{"formula": "a-InGaZnO4 (low density, 4.75 g/cc)", "case": "O atom (neighbours Ga at 1.83 Å (which has 4 O), Zn at 1.94 Å (4 O), In at 2.08 Å (4 O)), defect-free, quenched sample 4, 1 eV broadening, energy scale calibrated to ZnO's measured peak", "xc": "r2SCAN with a full core hole", "remark": "such values missed their lab check; a learned potential made the glass", "onset of the O K-edge absorption (where the cross-section reaches 0.25 Mb) [eV]": 531.95, "centroid of the O K-edge absorption (over 528 to 548 eV) [eV]": 538.72, "peak energy of the O K-edge absorption (1st of 3 peaks) [eV]": 535.8, "peak energy of the O K-edge absorption (2nd of 3 peaks) [eV]": 538.8, "peak energy of the O K-edge absorption (3rd of 3 peaks) [eV]": 544.8}
{"formula": "amorphous In-Ga mixed oxide with a molar In-to-Ga ratio of 3:1", "case": "O atom (neighbours Ga at 1.86 Å (which has 4 O), Ga at 1.90 Å (4 O), In at 2.14 Å (6 O)), defect-free, quenched sample 1, 1 eV broadening, energy scale calibrated to ZnO's measured peak", "xc": "r2SCAN with a full core hole", "remark": "such values missed their lab check; a learned potential made the glass", "onset of the O K-edge absorption (where the cross-section reaches 0.25 Mb) [eV]": 532.64, "centroid of the O K-edge absorption (over 528 to 548 eV) [eV]": 538.42, "peak energy of the O K-edge absorption (1st of 3 peaks) [eV]": 535.2, "peak energy of the O K-edge absorption (2nd of 3 peaks) [eV]": 539.2, "peak energy of the O K-edge absorption (3rd of 3 peaks) [eV]": 544.8}
{"formula": "amorphous In-Zn oxide (In:Zn = 1:3)", "case": "O atom (neighbours Zn at 1.95 Å (which has 4 O), Zn at 2.07 Å (4 O), Zn at 2.08 Å (4 O), In at 2.11 Å (5 O); 2.44 Å from the defect) at an O vacancy (charge 0; the missing O was bonded to 3 In and 1 Zn; nearest metals In at 2.0 Å, In at 2.0 Å, In at 2.7 Å, Zn at 2.7 Å and Zn at 2.9 Å), 1 eV broadening, energy scale calibrated to ZnO's measured peak", "xc": "r2SCAN with half a core hole", "remark": "such values missed their lab check; a learned potential made the glass; it may ionize in a larger cell", "onset of the O K-edge absorption (where the cross-section reaches 0.25 Mb) [eV]": 531.83, "centroid of the O K-edge absorption (over 528 to 548 eV) [eV]": 538.32, "peak energy of the O K-edge absorption (1st of 2 peaks) [eV]": 534.4, "peak energy of the O K-edge absorption (2nd of 2 peaks) [eV]": 546.0}
{"formula": "amorphous In-Ga-Zn oxide (In:Ga:Zn = 3:1:1)", "case": "O atom (of a hydroxyl; neighbours In at 2.14 Å (which has 6 O), In at 2.34 Å (6 O), In at 2.43 Å (5 O); H at 0.969 Å; 0.97 Å from the defect) at interstitial H (charge +1; as a hydroxyl; nearest metals In at 2.5 Å, In at 2.8 Å, In at 2.9 Å, In at 3.1 Å and In at 3.1 Å), 1 eV broadening, energy scale calibrated to ZnO's measured peak", "xc": "r2SCAN with a full core hole", "remark": "such values missed their lab check; a learned potential made the glass", "onset of the O K-edge absorption (where the cross-section reaches 0.25 Mb) [eV]": 533.15, "centroid of the O K-edge absorption (over 528 to 548 eV) [eV]": 539.29, "peak energy of the O K-edge absorption (1st of 3 peaks) [eV]": 535.4, "peak energy of the O K-edge absorption (2nd of 3 peaks) [eV]": 540.9, "peak energy of the O K-edge absorption (3rd of 3 peaks) [eV]": 547.4}
{"formula": "amorphous multicomponent oxide with In, Ga and Zn cations in a mole ratio of 3:1:2", "case": "O atom (neighbours Ga at 1.88 Å (which has 4 O), Zn at 1.94 Å (4 O), Ga at 2.07 Å (5 O)), defect-free, quenched sample 4, 1 eV broadening, energy scale calibrated to ZnO's measured peak", "xc": "r2SCAN with a full core hole", "remark": "such values missed their lab check; a learned potential made the glass", "onset of the O K-edge absorption (where the cross-section reaches 0.25 Mb) [eV]": 532.17, "centroid of the O K-edge absorption (over 528 to 548 eV) [eV]": 538.60, "peak energy of the O K-edge absorption (1st of 4 peaks) [eV]": 534.8, "peak energy of the O K-edge absorption (2nd of 4 peaks) [eV]": 538.4, "peak energy of the O K-edge absorption (3rd of 4 peaks) [eV]": 543.0, "peak energy of the O K-edge absorption (4th of 4 peaks) [eV]": 546.0}
{"formula": "amorphous multicomponent oxide with In, Ga and Zn cations in a mole ratio of 10:1:1", "case": "O atom (of a hydroxyl; neighbours In at 2.16 Å (which has 6 O), In at 2.16 Å (6 O), Zn at 2.39 Å (5 O); H at 0.985 Å; 0.98 Å from the defect) at interstitial H (charge +1; as a hydroxyl; nearest metals Zn at 2.2 Å, In at 2.5 Å, In at 2.6 Å, In at 2.7 Å and In at 2.9 Å), 1 eV broadening, energy scale calibrated to ZnO's measured peak", "xc": "LAK with a full core hole on r2SCAN geometries", "remark": "such values missed their lab check; a learned potential made the glass", "onset of the O K-edge absorption (where the cross-section reaches 0.25 Mb) [eV]": 533.38, "centroid of the O K-edge absorption (over 528 to 548 eV) [eV]": 539.34, "peak energy of the O K-edge absorption (1st of 2 peaks) [eV]": 537.9, "peak energy of the O K-edge absorption (2nd of 2 peaks) [eV]": 540.4}
{"formula": "amorphous In-Ga-Zn oxide (In:Ga:Zn = 1:1:4)", "case": "O atom (neighbours Ga at 1.82 Å (which has 4 O), Zn at 1.94 Å (4 O), Zn at 2.08 Å (5 O)), defect-free, quenched sample 1, 1 eV broadening, energy scale calibrated to ZnO's measured peak", "xc": "LAK with a full core hole on r2SCAN geometries", "remark": "such values missed their lab check; a learned potential made the glass", "onset of the O K-edge absorption (where the cross-section reaches 0.25 Mb) [eV]": 531.91, "centroid of the O K-edge absorption (over 528 to 548 eV) [eV]": 538.63, "peak energy of the O K-edge absorption (1st of 2 peaks) [eV]": 535.3, "peak energy of the O K-edge absorption (2nd of 2 peaks) [eV]": 542.8}
{"formula": "amorphous multicomponent oxide with In, Ga and Zn cations in a mole ratio of 4:2:3", "case": "O atom (neighbours Ga at 1.83 Å (which has 4 O), Zn at 1.88 Å (4 O), In at 2.02 Å (5 O)), defect-free, quenched sample 2, 1 eV broadening, energy scale calibrated to ZnO's measured peak", "xc": "r2SCAN with half a core hole", "remark": "such values missed their lab check; a learned potential made the glass", "onset of the O K-edge absorption (where the cross-section reaches 0.25 Mb) [eV]": 531.96, "centroid of the O K-edge absorption (over 528 to 548 eV) [eV]": 539.18, "peak energy of the O K-edge absorption (1st of 4 peaks) [eV]": 533.5, "peak energy of the O K-edge absorption (2nd of 4 peaks) [eV]": 536.9, "peak energy of the O K-edge absorption (3rd of 4 peaks) [eV]": 538.7, "peak energy of the O K-edge absorption (4th of 4 peaks) [eV]": 544.8}
{"formula": "amorphous multicomponent oxide with In, Ga and Zn cations in a mole ratio of 5:1:3", "case": "O atom (neighbours Zn at 1.95 Å (which has 4 O), Ga at 2.06 Å (5 O), In at 2.10 Å (5 O), In at 2.34 Å (6 O)), defect-free, quenched sample 4, 1 eV broadening, energy scale calibrated to ZnO's measured peak", "xc": "LAK with a full core hole on r2SCAN geometries", "remark": "such values missed their lab check; a learned potential made the glass", "onset of the O K-edge absorption (where the cross-section reaches 0.25 Mb) [eV]": 531.76, "centroid of the O K-edge absorption (over 528 to 548 eV) [eV]": 538.43, "peak energy of the O K-edge absorption (1st of 3 peaks) [eV]": 534.2, "peak energy of the O K-edge absorption (2nd of 3 peaks) [eV]": 538.4, "peak energy of the O K-edge absorption (3rd of 3 peaks) [eV]": 544.3}